{"formula": "Ag2Au2Sn", "sg": "No. 8", "xc": "r2SCAN+rVV10", "remark": "doubtful: it includes the strain energy of another functional's geometry", "mixing energy relative to Ag4Sn and Au4Sn in the I4/m structure [meV atom⁻¹]": -45.65}